Calculated properties

| formula | symmetry | theory | lowest zone-centre optic mode frequency (negative when imaginary) [cm^-1] |
|---|---|---|---|
| PbGaAlS4 | P4/nbm, No. 125 | MACE-MPA-0 (machine-learned potential) | 20.48 |
| aluminum monosulfide | P63/mmc, No. 194 | PET-OMAD-S+D3(BJ) (machine-learned potential) | 40.02 |